| Formula | System | Theory | Remark | Result |
|---|---|---|---|---|
| a-InGaZnO (In:Ga:Zn = 3:1:2) | O atom (bonded to 1 In, 1 Ga and 1 Zn; 2.48 Å from the defect) at interstitial H (charge +1; as a hydroxyl; nearest metals Zn at 2.3 Å, Zn at 2.5 Å, Zn at 2.8 Å, Ga at 3.1 Å and Zn at 3.1 Å) | LAK on r2SCAN geometries | such values missed their lab check; a learned potential made the glass | C_Q(¹⁷O) 4.54 MHz |
| amorphous In-Ga-O with In:Ga = 1:5 | O atom (bonded to 1 In and 2 Ga; 3.40 Å from the defect) at an O vacancy holding two H (charge +2; as one H on metal and a hydroxyl; the missing O was bonded to 1 In and 2 Ga; nearest metals Ga at 1.8 Å, Ga at 1.9 Å, In at 2.3 Å, Ga at 3.1 Å and Ga at 3.3 Å) | HSE06 on r2SCAN geometries | such values missed their lab check; a learned potential made the glass | C_Q(¹⁷O) 3.57 MHz |
| amorphous In-Zn-O with In:Zn = 1:5 | O atom (bonded to 1 In and 3 Zn; 3.41 Å from the defect) at an O vacancy holding one H (charge +1; as H on metal; the missing O was bonded to 1 In and 3 Zn; nearest metals Zn at 2.1 Å, Zn at 2.2 Å, Zn at 2.4 Å, In at 2.4 Å and Zn at 3.1 Å) | DFT (r2SCAN) | such values missed their lab check; a learned potential made the glass | C_Q(¹⁷O) 3.07 MHz; EFG tensor asymmetry 0.66 |
| amorphous In-Zn oxide (In:Zn = 1:2) | O atom (bonded to 1 In and 3 Zn at 1.95 to 2.26 Å), defect-free, quenched sample 7 | HSE06 on r2SCAN geometries | such values missed their lab check; a learned potential made the glass; the sign means little, as η is near 1 | C_Q(¹⁷O) -2.84 MHz |
| a-InGaZnO (In:Ga:Zn = 1:3:2) | O atom (bonded to 2 Ga and 2 Zn; to 1 Ga and 2 Zn without the defect; 3.21 Å from the defect) at an O vacancy (charge 0; the missing O was bonded to 2 Ga and 2 Zn; nearest metals Zn at 1.5 Å, Ga at 1.5 Å, Zn at 2.3 Å, Ga at 2.3 Å and Ga at 3.5 Å) | LAK on r2SCAN geometries | such values missed their lab check; a learned potential made the glass | C_Q(¹⁷O) -3.10 MHz |
| amorphous In-Ga-O with In:Ga = 3:1 | O atom (bonded to 4 In at 2.12 to 2.39 Å), defect-free, quenched sample 5 | HSE06 on r2SCAN geometries | such values missed their lab check; a learned potential made the glass | C_Q(¹⁷O) 1.27 MHz |
| amorphous In-Ga oxide (In:Ga = 1:2) | O atom (bonded to 2 In and 1 Ga at 1.79 to 2.11 Å), defect-free, quenched sample 5 | DFT (r2SCAN) | such values missed their lab check; a learned potential made the glass | C_Q(¹⁷O) 3.69 MHz; EFG tensor asymmetry 0.36 |
| amorphous Ga-Zn-O with Ga:Zn = 1:5 | O atom (bonded to 1 Ga and 3 Zn at 1.86 to 2.09 Å), defect-free, quenched sample 4 | HSE06 on r2SCAN geometries | such values missed their lab check; a learned potential made the glass | C_Q(¹⁷O) -0.96 MHz |